Calculated properties

PBEsol ΔSCF on r2SCAN+rVV10 geometries gives a surface Ru atom (bonded to O and 9 Ru, and to 2 C and Co of the adsorbate; 1.0 Å below the adsorbate-free surface's top heavy atom) beside reacted dicobalt hexacarbonyl tert-butylacetylene (split into C12H9Co2O6 (on O and Ru) and H (on Ru)) on O(2×2)/Ru(0001) surface with hcp-site O at 1/4 ML coverage (θ = 0.57 nm⁻²) (remark: its lab check passed, but had no case like this; other products may be lower) an E$_{B}$(Ru 3d5/2) (E$_{F}$ = 0, calibrated to one experimental line) of 280.13 eV and a Ru 3d5/2 core-level shift with respect to the substrate line of 0.14 eV.

r2SCAN ΔSCF on r2SCAN+rVV10 geometries gives a Ru atom (bonded to H and 6 C, and to 4 Cu of the surface) of intact adsorbed Ru(EtCp)2 on bare Cu(100) (coverage 0.99 per nm²) (remark: its lab check passed, but had no case like this; partly dissociated, with a bond stretched by over 18%; its calibration, in a metal, may not carry over; less sure for a transition metal in a compound) an E$_{B}$(Ru 3d5/2) (E$_{F}$ = 0, calibrated to one experimental line) of 279.65 eV.

r2SCAN ΔSCF on r2SCAN+rVV10 geometries gives a Ru atom (in O3Ru; bonded to 3 O, and to Ir of the surface) of the adsorbed product of the step RuO4 → RuO3* + O* on clean (111) surface of iridium (θ = 0.98 nm⁻²) (remark: its lab check passed, but had no case like this; its calibration, in a metal, may not carry over; the product may have lower forms; less sure for a transition metal in a compound) an E$_{B}$(Ru 3d5/2) (E$_{F}$ = 0, calibrated to one experimental line) of 281.98 eV.

r2SCAN ΔSCF on r2SCAN+rVV10 geometries predicts that a surface Ru atom (bonded to 6 Al and 4 Ru, and to 2 C of the adsorbate; 0.2 Å above the adsorbate-free surface's top heavy atom; one of 2 alike) beside intact adsorbed phenol on pristine RuAl(110) (θ = 1.00 nm⁻²) (remark: its lab check passed, but had no case like this; its calibration, in a metal, may not carry over) has an E$_{B}$(Ru 3d5/2) (E$_{F}$ = 0, calibrated to one experimental line) of 278.88 eV.

PBEsol ΔSCF on r2SCAN+rVV10 geometries gives a Ru atom (in a molecule with no bond to the surface; bonded to 10 C) of intact adsorbed Ru(EtCp)2 on OH-terminated amorphous HfO$_{2}$ (6.7 OH nm⁻²) (θ = 0.84 nm⁻²) (remark: its lab check passed, but had no case like this; one small patch, and a learned potential made the glass; its calibration, in a metal, may not carry over; less sure for a transition metal in a compound) a Ru 3d5/2 core-level binding energy (CLBE, from the surface's pre-adsorption vacuum level, aligned to one measured peak) of 284.78 eV.